At the PBE0-D3(BJ)/SMD//B3LYP-D4 level, the reaction of HF with the hafnium silicate model compound HfF$_{3}$-OSi(OH)$_{3}$ to break the Hf–O bond under aqueous conditions (3 additional explicit water molecules, 1 M etchant, pathway in which the metal first binds the incoming group) (remark: this method missed its lab check; the metal has fewer neighbors than in many solids, so may react far more easily than its film; the metal may hold too few waters; ωB97M-V's barriers on metals are below measured ones; forms with a further bridge, which can be much lower, were left out) shows a free energy of activation ΔG$_{act}$ (25 °C, max. rise from reactants or any prior minimum) of 42.9 kJ/mol and a log10(k$_{Eyring}$/s⁻¹) per bond at 25 °C with 1 mol/L etchant of 5.3. According to HSE06 on r²SCAN+rVV10 geometries, HfO$_{2}$ (polar orthorhombic, No. 29) doped with La and Mo on 6.25% and 3.12% of the cation sites respectively (zero pressure, single Hf$_{29}$La$_{2}$MoO$_{64}$ SQS realization, uniform (no nucleation or domain walls) switching via Pbcm with through-plane O displacement past the cations) has a calculated band gap (at the transition state) of 3.12 eV. At the transition-state theory on PBEsol with r²SCAN+rVV10's prefactor level, Cu adatom on Cu(100), 3% biaxial compression (remark: not checked against measurements) shows a surface-diffusion hop rate per path, lowest-barrier direction, 25 °C of 1900 s⁻¹, a surface-diffusion hop rate per path, lowest-barrier direction, 100 °C of 140000 s⁻¹, a surface-diffusion hop rate per path, lowest-barrier direction, 250 °C of 1.8e+07 s⁻¹ and a surface-diffusion hop rate per path, lowest-barrier direction, 400 °C of 2.7e+08 s⁻¹. According to scalar-relativistic MP2, an isolated pair of neutral Se and La atoms (lowest electronic state found, spin-unrestricted) (remark: unlike r2SCAN's) has a 2M_S at R = 1.1 Å of 1. At the LAK + Boltzmann transport with a constant relaxation time level, L12 Pt$_{3}$In (r²SCAN geometry) (remark: the same calculation in r2SCAN missed its lab check on Hall coefficients for a constant mean free path) shows a weak-field ordinary Hall coefficient at 295 K of 2.70 ×10⁻¹⁰ m³/C. At the optB88-vdW//r²SCAN+rVV10 level, the reaction Ru(tmm)(CO)3 → C7H5O3Ru* + H* (by C-H scission; Ru(tmm)(CO)3 = tricarbonyl(trimethylenemethane)ruthenium) at a full inhibitor layer of ethanol (bound by EtOH → C2H5O* + ½ H2; 5.4 per nm²) on bare Co(0001) (1.47 nm² cell) (remark: not checked against measurements; an unconfirmed saddle; the inhibitors move aside, over an unknown barrier) shows a transition-state energy relative to the separated reactants of 1.29 eV, an activation barrier from the adsorbed state of 1.77 eV and a TS energy on the inhibited surface relative to that on the uninhibited surface, each at its best site of 3.25 eV. According to HISS, near-interface H interstitial in SiO$_{2}$/Si(110) (7.5 Å into the Si from interface 2, bonded to 2 Si at charge +1, bonded to 1 Si at charge -1, Fermi level at the VBM of Si, against H2 molecules) (remark: one site in one model; not checked against measurements) has a defect formation energy in charge state +1 of 0.70 eV, a defect formation energy in charge state 0 of 1.94 eV and a defect formation energy in charge state -1 of 2.83 eV. At the ωB97M(2) with measured sublimation enthalpies level, the overall reaction Rh(CH$_{2}$CHCH$_{2}$)$_{3}$(g) + (15/2) HCHO(g) → Rh(s) + (9/2) C$_{2}$H$_{4}$(g) + (15/2) CO(g) + 6 H$_{2}$(g) (remark: the same calculation in ωB97M-V missed its lab check) shows a heat of reaction at 298 K (ΔH) of 0.18 eV.